First-principles data

SrSnSSe [Pmm2, orthorhombic]; DFT-PBEsol; average volume per atom 27 Å^3/atom
Li$_{6}$PO$_{5}$I [F-43m, cubic]; DFT-PBEsol; minimum optical phonon frequency ω$_{min}$ at the Γ point (imaginary modes negative) 121.0 cm⁻¹; mean clamped-ion dielectric constant 3.169; long-wavelength refractive index n$_{∞}$ averaged over polarisation directions 1.780; double refraction (n$_{e}$ − n$_{o}$) 0.000
GaCl [Cmcm, orthorhombic]; B1WC; calculated lowest direct bandgap 1.249 eV
MgYZn$_{2}$Pb [I-4m2, tetragonal]; DFT-PBEsol (remark: without LO-TO splitting); ω$_{max}$(Γ) 265 cm⁻¹
ordered TiS0.5Se0.5Te [#156]; LDA+SOC; calculated electronic band gap 0.0 eV
YHfAl [P4/nmm, tetragonal]; DFT-r2SCAN; N(E) within ~0.2 eV of E$_{F}$ 0.870 states/eV per atom; ħω_p (directional average) 2.742 eV; ħω_p,ab 2.869 eV; intraband plasma energy for polarisation parallel to the c axis 2.468 eV; ρ$_{0λ}$ averaged over transport directions 19.70 10⁻¹⁶ Ω m²; product of resistivity and electron mean free path in the ab plane 19.00 10⁻¹⁶ Ω m²
Sc3SeO2 [Immm]; MACE-MPA-0 (machine-learned potential); minimum optical phonon frequency ω$_{min}$ at the Γ point (imaginary modes negative) -164.9 cm⁻¹
Tl2PbI4 [C2/m]; DFT-PBEsol; a-axis length 15.55 Å; lattice constant b 4.644 Å; lattice parameter c 9.319 Å; ρ 6.259 g/cm3; average nearest-neighbor distance ⟨d$_{NN}$⟩ 3.241 Å; lattice parameter β (conventional cell) 117.7 °